{"formula": "V_O near the interfaces of SiO2 on the two polar faces of 4H-SiC", "case": "3.4 Å into the amorphous SiO2 from interface 1, the Si face, (0001), of 4H-SiC against SiO2, at a site bonded to 2 Si", "xc": "DFT-HSE06", "remark": "one site in one model; a metastable level; this method missed its lab check", "transition level above valence band of amorphous SiO2 (+1/0) [eV]": 2.93, "transition level below conduction band of amorphous SiO2 (+1/0) [eV]": 4.54}
{"formula": "Si vacancy near the interface of SiO2 on Si(001) under 1.5% biaxial tension", "case": "2.1 Å into the Si from interface 1, at a site bonded to 4 Si", "xc": "DFT-HSE06", "remark": "one site in one model; one charge is only metastable; the defect moves or rebonds away from this site; includes a wider rearrangement of the stack; a lower state of another sort isn't counted; this method missed its lab check", "transition level above valence band of amorphous SiO2 (-1/-2) [eV]": 4.59, "transition level below conduction band of amorphous SiO2 (-1/-2) [eV]": 2.88}
{"formula": "Si₂Ge≡Ge• centre near the SiO2/relaxed Si0.5Ge0.5(001) interface", "case": "1.4 Å into the Si0.5Ge0.5 from interface 1", "xc": "DFT-HSE06", "remark": "one site in one model; this method failed its lab check on Si and SiC", "transition level above valence band of amorphous SiO2 (0/-1) [eV]": 4.89, "transition level below conduction band of amorphous SiO2 (0/-1) [eV]": 2.58}
{"formula": "missing O atom near the interface of amorphous SiO2 with amorphous InGaZnO4", "case": "0.3 Å into the amorphous SiO2 from interface 1, at a site bonded to 1 In + 1 Si + 1 Zn", "xc": "DFT-HSE06", "remark": "one site in one model; one charge is only metastable; a nearby site is lower; a lower state of another sort isn't counted; not converged with the cell's size; this method missed its lab check", "transition level above valence band of amorphous SiO2 (+2/0) [eV]": 3.09, "transition level below conduction band of amorphous SiO2 (+2/0) [eV]": 4.38}
{"formula": "near-interface H interstitial in the m-HfO2(001)/a-SiO2 stack", "case": "1.5 Å into the amorphous SiO2 from interface 1, bonded to 1 O at charge +1, bonded to 1 Si at charge -1", "xc": "DFT-HSE06", "remark": "one site in one model; a metastable level; the H stays a proton, with its electrons on the stack's own atoms; this method missed its lab check", "transition level above valence band of amorphous SiO2 (0/-1) [eV]": 3.47, "transition level below conduction band of amorphous SiO2 (0/-1) [eV]": 4.00}
{"formula": "vacant O site near the interface of SiO2 on both polar faces of GaN", "case": "5.8 Å into the amorphous SiO2 from interface 1, the Ga face, (0001), of GaN against SiO2, at a site bonded to 2 Si", "xc": "DFT-HSE06", "remark": "one site in one model; a metastable level; includes a wider rearrangement of the stack; not converged with the cell's size; this method missed its lab check", "transition level above valence band of amorphous SiO2 (+1/0) [eV]": 2.62, "transition level below conduction band of amorphous SiO2 (+1/0) [eV]": 4.85}
{"formula": "H_i near the a-Al2O3/a-SiO2 interface", "case": "0.3 Å into the amorphous SiO2 from interface 2, bonded to 1 O at charge +1, bonded to 1 Al at charge -1", "xc": "DFT-HSE06", "remark": "one site in one model; a metastable level; the H stays a proton, with its electrons on the stack's own atoms; this method missed its lab check", "transition level above valence band of amorphous SiO2 (0/-1) [eV]": 3.08, "transition level below conduction band of amorphous SiO2 (0/-1) [eV]": 4.39}
{"formula": "O vacancy near the o-Hf0.5Zr0.5O2(100)/a-SiO2 interface", "case": "3.0 Å into the orthorhombic Hf0.5Zr0.5O2 from interface 1, at a site bonded to 2 Hf + 2 Zr", "xc": "DFT-HSE06", "remark": "one site in one model; this method missed its lab check", "transition level above valence band of amorphous SiO2 (0/-1) [eV]": 5.69, "transition level below conduction band of amorphous SiO2 (0/-1) [eV]": 1.78, "transition level above valence band of orthorhombic Hf0.5Zr0.5O2 (-1/-2) [eV]": 5.17, "transition level below conduction band of orthorhombic Hf0.5Zr0.5O2 (-1/-2) [eV]": 0.39, "transition level above valence band of amorphous SiO2 (-1/-2) [eV]": 5.78, "transition level below conduction band of amorphous SiO2 (-1/-2) [eV]": 1.69}